| Crystal | Symmetry | Case | Method | Remark | E_vac − E_F [eV] |
|---|---|---|---|---|---|
| NiWSi | - | (001)-oriented film, ~10 Å thick, indexed on the ordered crystal's axes, outermost W replaced by Co | DFT (PBEsol) | - | 4.90 |
| Sc6As5Se | C2/m, monoclinic | (010) surface plane, 5.7 Å thin film | r2SCAN meta-GGA | - | 3.99 |
| Ta3Mo | - | (001) film, about 11 Å thick ({332} on the underlying cubic axes), with Hf for the outermost Ta | r2SCAN meta-GGA | - | 3.49 |
| Mg5S4Se | I4/mmm, tetragonal | (100) surface plane, 5.6 Å thin film | DFT-LDA | - | 4.28 |
| RuV8 | I4/mmm, tetragonal | (101) surface plane, 11.2 Å thin film | DFT (PBEsol) | - | 3.89 |
| VTi2WC4 | - | (11-20)-oriented film, ~8 Å thick, outermost Ti replaced by Ta | SOGGA | - | 4.28 |
| AlZnAu2Mg | P3m1, trigonal | (11-20) surface plane, 4.4 Å thin film | DFT-LDA | - | 4.11 |
| Al5AgCo4 | P4/mmm, tetragonal | (110) surface plane, 4.0 Å thin film | HSE06 hybrid DFT | - | 4.52 |
| MoCoNi2 | - | (001) film, about 8 Å thick ({0001} on the underlying hexagonal axes), with Ir for the outermost Co | DFT (PBEsol) | - | 5.33 |
| In2Ti6N | Fm-3m, cubic | (111) surface plane, 19.1 Å thin film | HSE06 hybrid DFT | - | 4.55 |
| RhAs | - | (100)-oriented film, thickness ≈ 11 Å | SOGGA | - | 4.87 |
| Sc6C2Bi3 | I4/mmm, tetragonal | (101) surface plane, 8.7 Å thin film | r2SCAN+SOC | - | 3.15 |
| Cu2NiCo2 | R-3m, rhombohedral | (10-11) surface plane, 6.4 Å thin film | DFT (PBEsol) | - | 4.68 |
| InCuY4 | P21/m, monoclinic | (110) surface plane, 8.3 Å thin film | r2SCAN+SOC | doubtful: the cells may differ in a second way, such as a distortion that only some of them made, so their differences needn't come from the stated change | 3.26 |
| FeN2 | Pnnm, orthorhombic | (010) surface plane, 9.1 Å thin film | DFT-LDA | - | 4.71 |
| Cu2Pt2Y | I4/mmm, tetragonal | (100) surface plane, 7.5 Å thin film | mTASK | - | 3.30 |
| Al5Ru6W | Cmmm, orthorhombic | (010) surface plane, 12.7 Å thin film | r2SCAN+SOC | - | 4.71 |
| AlPtRhMn | F-43m, cubic | (110) surface plane, 4.3 Å thin film | HLE17 | - | 5.14 |
| ZnLi2Si | P63/mmc, hexagonal | (0001) surface plane, 4.1 Å thin film | rVV10 | - | 2.30 |
| NbTi2B4 | Immm, orthorhombic | (100) surface plane, 7.6 Å thin film | r2SCAN meta-GGA | - | 3.96 |
| YbFe2Ge2 | I4/mmm | (100) surface, 3.9 Å film | HISS | - | 4.37 |
| Al2GaPdLa | - | (100)-oriented film, approximately 9 Å in thickness, {100}-oriented in the parent tetragonal frame, indium in place of the outermost aluminum | r2SCAN meta-GGA | - | 4.10 |
| Sn6Ru4Gd | I-42m, tetragonal | (100) surface plane, 10.2 Å thin film | DFT (PBEsol) | - | 4.23 |
| LaYCo2 | Amm2 | (010) surface, 4.0 Å film | optB86b-vdW | doubtful | 3.00 |
| Sn2CuAuPd | - | (11-20)-oriented film, ~9 Å thick, indexed on the ordered crystal's axes, outermost Sn replaced by In | HSE06 hybrid DFT | - | 4.50 |
| Hf2S3 | - | (010)-oriented film, ~11 Å thick, outermost S replaced by Te | DFT-LDA | - | 4.35 |
| Sc3RhNi2 | P4/mmm | (101) surface, 9.0 Å film | SCAN+rVV10 | - | 3.63 |
| SnTa8 | I4/mmm, tetragonal | (110) surface plane, 13.9 Å thin film | r2SCAN meta-GGA | - | 4.94 |
| ZnTaTi2 | P4/mmm, tetragonal | (110) surface plane, 4.5 Å thin film | DFT (PBEsol) | - | 4.29 |
| SnZn2Au8 | C2/m, monoclinic | (100) surface plane, 14.1 Å thin film | r2SCAN meta-GGA | - | 4.89 |
| Pd2Mo | R-3m, rhombohedral | (0001) surface plane, 20.2 Å thin film | rVV10 | - | 4.56 |
| Co2Mo2W | I4mm, tetragonal | (110) surface plane, 8.8 Å thin film | DFT (PBEsol) | - | 4.93 |